Task: estimate the LDA result for monoclinic aluminum orthoniobate (+4.5% biaxial strain in the (100) plane).
Answer: calculated Eg (direct) 3.362 eV

Q: What does mBJ give for KScO2 (potassium scandium oxide) in R-3m, #166?
A: The calculated Eg (direct) is 5.640 eV.

Task: estimate the HSE06 result for zinc-blende InP in F-43m (-2% biaxial strain in the (001) plane).
Answer: calculated Eg (direct) 1.367 eV
When unstrained InP (F-43m) is measured, the band gap is 1.3 eV (300 K).

Q: What does PBE0 give for red copper oxide in Pn-3m, #224?
A: The calculated Eg (direct) is 2.876 eV.
In the lab, it shows a band gap of 2.16 eV.

Q: What does HSE06@PBE give for GeSi5N8 in Pm (+0.5% biaxial strain in the (010) plane)?
A: The calculated Eg (direct) is 5.714 eV.

Q: What does LDA give for lutetium orthotantalate in Cmmm, #65?
A: The calculated Eg (direct) is 2.639 eV.

Q: What does PBE give for ScGaN2 (scandium gallium nitride) in P3m1, #156?
A: The calculated Eg (direct) is 2.343 eV.

Q: What does PBE give for In2GaAlN4 (indium gallium aluminum nitride) in P3m1, #156 (+1.5% biaxial strain in the (11-20) plane, other dimensions held)?
A: The calculated Eg (direct) is 0.355 eV.